Calculated properties

1. rocksalt-derived Mg₂NbN₃ (C2/m, No. 12): HSE06 hybrid DFT calculated direct band gap 2.17 eV, calculated SOC-corrected band gap 1.76 eV
2. Ti₂GaC MAX phase (P6₃/mmc, No. 194), (0001) surface plane: r2SCAN meta-GGA (remark: on the Ti side of (0001), nearest to Ti) H₂ dissociation TS energy (r2SCAN) 0.07 eV
3. orthorhombic perovskite lanthanum scandium oxide, (100) surface plane: r2SCAN meta-GGA specific surface energy 1.24 J/m^2
4. CaAl₂Ge₂ (P3̄m1, No. 164): r2SCANh calculated E_g 0.14 eV